Q: What does DFT-LDA give for a neutral vacancy on the Se sublattice (V_Se) (3-fold site) in a sheet of Bi₂SSe₂ (35 atoms per supercell)?
A: The calculated widest gap in the density of states around E_F is 0.574 eV and the calculated gap between the highest occupied and lowest unoccupied levels is 0.574 eV.

Task: estimate the r2SCAN+SOC result for Pd₅ScTe in No. 123.
Answer: average DOS within approximately ±0.4 eV of the Fermi level 0.358 states/eV per atom

Q: What does r²SCAN give for In substituting for Sn in Pd5Sn2 in C2/c (1 in 8)?
A: The lattice parameter a is 8.691 Å, the cell parameter along the b axis is 12.48 Å, the cell parameter along the c axis is 5.688 Å, the average distance from the dopant site to its 10 nearest neighbors is 2.791 Å and the atomic volume change ΔΩ/Ω_0 is -0.389 %.

Q: What does r2SCAN+rVV10 give for a neutral vacancy on the Rh sublattice (V_Rh) in ordered W₀.₅Mo₀.₅Rh in No. 139 (32-atom supercell, referenced to the pure elements) (remark: doubtful: it includes the strain energy of another functional's geometry)?
A: The ΔE_f is 3.85 eV.

Task: estimate the HSE result for Al₂GaInP₄ in No. 121.
Answer: calculated minimum direct energy gap 2.437 eV

Q: What does GAM give for neutral antisite Sr on the Ca sublattice (Sr_Ca) in PtCa₃Sr in No. 221 (40-atom supercell, referenced to the pure elements) (remark: doubtful: it includes the strain energy of another functional's geometry)?
A: The ΔE_f is 0.17 eV.

Task: estimate the WC result for Hg incorporated on the B sublattice (Hg_B) in BaB₂VO₆ in No. 148 (1 out of 8) (remark: doubtful: it includes the strain energy of another functional's geometry).
Answer: substitution energy E_sub 6.14 eV

Task: estimate the GGA-PBEsol result for the AlZn₂Rh₃ (010) surface in No. 65 (18.9 Å thick film).
Answer: surface energy per unit area 2.23 J/m²

Task: estimate the HSE result for the CoRu₄Ta₂Ti₃ (110) surface in No. 99 (6.4 Å thick film) (remark: doubtful: it includes the strain energy of another functional's geometry).
Answer: surface energy per unit area 2.45 J/m²

Task: estimate the CAM-B3LYP result for Co incorporated on the B sublattice (Co_B) in Tl₃BS₃ in No. 11 (1 out of 4).
Answer: calculated widest gap in the density of states around E_F 3.718 eV, calculated gap between the highest occupied and lowest unoccupied levels 3.718 eV, total magnetization of the cell 4 Bohr magnetons and highest spin moment of any atom 2.653 Bohr magnetons

Task: estimate the HISS result for the TlK₂PO₄ (100) surface in No. 44 (5.7 Å thick film).
Answer: calculated energy band gap 4.11 eV

Task: estimate the r²SCAN result for the (100) surface of SrNi2Si2N in I4/mmm (5.7 Å film).
Answer: mean nearest-neighbour distance 2.033 Å, geometric slab thickness excluding atomic radii 4.001 Å and minimum interatomic distance 1.686 Å

Task: estimate the HSE result for Cd substituting for Au (6-fold site) in Ca2Au9Sn in C2/m (1 in 27) (remark: doubtful: the cells may differ in a second way, such as a distortion that only some of them made, so their differences needn't come from the stated change).
Answer: average DOS within approximately ±0.4 eV of the Fermi level 0.301 states/eV per atom

Task: estimate the GGA-PBEsol result for the (101) surface of VAu3 in P4/nmm (9.1 Å film).
Answer: calculated energy band gap 0.00 eV

Q: What does GGA-PBEsol give for In₃Hg₂Li₃SeS₇ in No. 1?
A: The bulk modulus is 43 GPa.

Q: What does GGA-PBEsol give for InBaLiCl₆ in No. 149?
A: The bulk modulus is 27 GPa.

Task: estimate the HISS result for Ag incorporated on the Ir sublattice (Ag_Ir) in Al₃IrTi₂ in No. 194 (1 out of 6) (remark: doubtful).
Answer: total magnetization of the cell 16.39 Bohr magnetons

Q: What does BLYP give for the Al₃Zn₂NiY₃ (10-10) surface in No. 189 (12.0 Å thick film) (remark: doubtful: it includes the strain energy of another functional's geometry)?
A: The surface energy per unit area is 1.14 J/m².

Task: estimate the r²SCAN result for a neutral Cu-on-Ti antisite in TiNi2CuAl2 in Amm2 (24-atom cell).
Answer: average outward displacement of the defect's nearest neighbors -0.001 Å and greatest distance moved by any host atom 0.089 Å

Task: estimate the HISS result for the hollandite-type MnO₂ (110) surface (13.7 Å thick film) (remark: not the ground state).
Answer: EA 6.95 eV
In experiments on MnO2 (β, P42/mnm), the electron affinity is 5.29 eV (pyrolytic, high vacuum after heat treatment).

Task: estimate the GGA-PBEsol result for AlGa₃Pt₂Sc₂ in No. 8.
Answer: softest optical mode frequency at q = 0 (negative if unstable) 87.44 cm⁻¹

Task: estimate the HSEsol result for the Pb₄GeSe₅ (110) surface in No. 79 (13.4 Å thick film).
Answer: EA 3.35 eV

Q: What does HSE give for MnAl2 in Fddd?
A: The magnetic moment is 0.82 μ_B/atom.

Task: estimate the GGA-PBEsol result for the Be₂LiNaAs₂ (11-20) surface in No. 164 (3.8 Å thick film).
Answer: EA 2.49 eV

Q: What does GGA-PBEsol give for Ni₃Ti₂Si₄ in No. 64?
A: The volume is 12.3 Å^3/atom.

Task: estimate the r2SCAN+rVV10 result for Co2InSn2Pb in Cmmm.
Answer: volume 18.4 Å^3/atom

Task: estimate the DFT-LDA result for Ru incorporated on the Mn sublattice (Ru_Mn) in Sn₂Mn in No. 140 (x_Ru = 25%).
Answer: average DOS within approximately ±0.4 eV of the Fermi level 0.585 states/eV per atom, DOS spin polarization near E_F -23.31 %, total magnetization of the cell 6.87 Bohr magnetons and highest spin moment of any atom 2.885 Bohr magnetons

Q: What does r²SCAN give for Ag₂La₂CaSrTe₆ in No. 6?
A: The bulk modulus is 38 GPa.

Task: estimate the HSE06+D3 result for a freestanding sheet of SiP in No. 160 (1 ML).
Answer: electron effective mass m* 0.24 m_e

Task: estimate the r²SCAN result for the Cu₃Ge (10-11) surface in No. 194 (12.2 Å thick film).
Answer: mean nearest-neighbour distance 2.489 Å, geometric slab thickness excluding atomic radii 11.26 Å and minimum interatomic distance 2.431 Å

Q: What does GGA-PBEsol give for the CuFeHf₂ (110) surface in No. 123 (4.4 Å thick film)?
A: The surface energy per unit area is 1.80 J/m².

Task: estimate the r²SCAN result for the ordered SnS₀.₂Te₀.₈ (11-20) surface in No. 166 (4.4 Å thick film).
Answer: EA 3.66 eV